Computed values

crystal & space group & case & functional & remark & magnetic moment [μB per atom] & expt. \\
\hline
cubic FeMn2Sb & F-43m & - & r2SCAN & - & 1.90 & - \\
orthorhombic Co3VZr2Si3 & Amm2 & lattice parameters set to Zr2VRu3Si3 values & PBE & - & 0.16 & - \\
cubic ReTiSr2O6 & Fm-3m & - & r2SCAN & - & 0.21 & - \\
SrRuO3 & I4/mcm & - & HSE06 & - & 0.40 & SrRuO3 (orthorhombic perovskite, Pnma): saturation moment per atom = 0.28 μB \\
InBiMnTe4 & - & two-dimensional crystal & RPBE & - & 0.71 & - \\
MnI2 (manganous iodide) & - & two-dimensional crystal & MS2 & - & 0.00 & - \\
rhombohedral Co2CrTiSb2 & R3m & [11-20] axis strained uniaxially by +0.5% & vdW-DF & - & 0.33 & - \\
Fe4SiO7 & P3 & - & PBE+U & - & 0.08 & - \\
cubic EuTe (europium monotelluride) & Fm-3m & - & WC & - & 3.49 & - \\
Mg14CuMnO16 & P4/mmm & -1.6% biaxial strain in the (001) plane & PBEsol & - & 0.15 & - \\
orthorhombic Mn4Cu4PAs3 & Amm2 & - & AM05 & not the ground state & 0.91 & - \\
Ba2NiVO6 & P4/mmm & - & PBE & - & 0.15 & - \\